Simulation summary

At the r2SCAN+rVV10 level, a single Fe adatom at a close-packed step of Ag(100) (remark: this method missed its lab check on metal adatoms; one such structure, met by chance) shows an adsorption energy from the free atom, once it has entered or rearranged the surface of -3.098 eV.
At the r2SCAN on HSE06 geometries level, a Mo atom occupying a Zr lattice site in monoclinic zirconium dioxide (charge 0, spin 1, about C1 symmetry, nucleus: O with 1 Mo at 2.05 Å and 2 Zr at 2.06 to 2.13 Å, 2.05 Å from the atom with the most spin) (remark: in a test radical the isotropic part was over 25% off the all-electron value) shows an isotropic ¹⁷O hyperfine coupling a of -2.29 MHz and an axial ¹⁷O hyperfine coupling b (A∥ = a + 2b) of -2.85 MHz.
According to harmonic transition-state theory on r2SCAN+rVV10//rev-vdW-DF2, the reaction NiCp2* → Ni(cyclo[CCHCHCHCH])(Cp)* + H* on Ni/Si-terminated NiSi(111) precovered with 5.2 Cl per nm² (1.54 nm² cell) (remark: the same calculation in rev-vdW-DF2 missed its lab check on clean surfaces' barriers; the layer rearranges into a higher form than its reference, and a lower one may exist; the search may have missed a lower arrangement of the layer; any barrier to entering the layer is left out; may be too fast, as any rise to the separated fragments isn't counted) has a log10 of the reaction probability per collision from the gas (300 °C, if the layer doesn't block it) of -6.0.
According to HSE06 ΔSCF, an Al atom (bonded to 4 O at 1.72 to 1.90 Å; 3.2 Å from the defect's centre; 5.9 Å into the amorphous Al2O3 from the other interface) at an O vacancy (charge +2; 6.7 Å into the amorphous Al2O3 from the interface) in a stack of Al2O3/Si(001) stack (remark: atoms' shifts narrowly missed their lab check; one small model of the interface; includes a wider rearrangement of the stack; atoms move off their sites; the frozen core made Al's shifts 12% off in test molecules) has a core-level Al 2p binding-energy shift (relative to the same atom without the defect) of 1.26 eV.